{"compound": "a-HfO₂ with OH coverage of 6.7 nm⁻²", "system": "surface Hf atom (bonded to 6 O, and to Cl of the adsorbate; 3.1 Å below the adsorbate-free surface's top heavy atom) beside intact adsorbed InCl3, coverage = 0.84/nm2", "method": "PBEsol ΔSCF on r2SCAN+rVV10 geometries", "remark": "its lab check passed, but had no case like this; one small patch, and a learned potential made the glass; less sure for a transition metal in a compound", "core-level Hf 4f7/2 binding-energy shift (relative to the substrate's own line) [eV]": 0.59}